With PBE+D3(BJ), we obtain for an isolated sheet of PtClBr (two layers, parallel, Br over Br) (remark: doubtful) an a of 3.867 Å and a thickness excluding van der Waals radii of 7.632 Å.

With PBEsol, we obtain for B₂AsSb (No. 160) an a of 3.543 Å, a cell length c of 17.39 Å, a D_calc of 5.752 g/cm³, an average nearest-neighbour interatomic distance of 2.116 Å and a mean separation ⟨d⟩ between arsenic and its 4 closest neighbors of 2.126 Å.

Calculations on an isolated sheet of CdSiSeTe₂ (two layers, turned 180°, Te over Se) with rev-vdW-DF2 yield an a of 3.820 Å, an average nearest-neighbour interatomic distance of 2.779 Å, a thickness excluding van der Waals radii of 17.25 Å and a vertical separation of the two layer centers of 10.36 Å.

With PBE+D3(BJ), we obtain for a sheet of YCl an a of 3.675 Å, an average nearest-neighbour interatomic distance of 2.762 Å and a thickness excluding van der Waals radii of 6.365 Å.

With r2SCAN, we obtain for Ta2TiCN2 (Pm) an a of 5.082 Å, a cell length b of 2.904 Å, a cell length c of 5.250 Å, a D_calc of 11.01 g/cm³, an average nearest-neighbour interatomic distance of 2.086 Å and an interaxial angle β in the conventional cell of 118.9 deg.

With PBE+D3(BJ), we obtain for WMoS2Te2 (P3m1) an a of 3.319 Å, a cell length c of 12.80 Å, a D_calc of 8.146 g/cm³, an average nearest-neighbour interatomic distance of 2.519 Å and a mean separation ⟨d⟩ between sulfur and its 3 closest neighbors of 2.421 Å.

With PBE+D3(BJ), we obtain for a sheet of InSe (two layers, turned 180°, Se over In) an a of 4.022 Å, an average nearest-neighbour interatomic distance of 2.659 Å, a thickness excluding van der Waals radii of 13.78 Å and a vertical separation of the two layer centers of 8.396 Å.

With PBE+D3(BJ), we obtain for an isolated sheet of indium(II) telluride an a of 4.305 Å, an average nearest-neighbour interatomic distance of 2.823 Å and a thickness excluding van der Waals radii of 5.612 Å.

With PBE+D3(BJ), we obtain for a sheet of NbS2 an a of 3.309 Å, an average nearest-neighbour interatomic distance of 2.471 Å and a thickness excluding van der Waals radii of 3.134 Å.

Calculations on CdZnTeSe (No. 160) with PBEsol yield an a of 4.300 Å, a cell length c of 21.02 Å, a D_calc of 5.688 g/cm³, an average nearest-neighbour interatomic distance of 2.537 Å and a mean separation ⟨d⟩ between tellurium and its 4 closest neighbors of 2.673 Å.

Calculations on Nb₄CN₂ (No. 119) with PBEsol yield an a of 4.377 Å, a cell length c of 8.689 Å, a D_calc of 8.214 g/cm³, an average nearest-neighbour interatomic distance of 2.151 Å and a mean separation ⟨d⟩ between niobium and its 4 closest neighbors of 2.177 Å.

With PBEsol, we obtain for FePdNi₂ (No. 123) an a of 3.636 Å, a cell length c of 3.588 Å, a D_calc of 9.791 g/cm³, an average nearest-neighbour interatomic distance of 2.554 Å and a mean separation ⟨d⟩ between nickel and its 12 closest neighbors of 2.560 Å.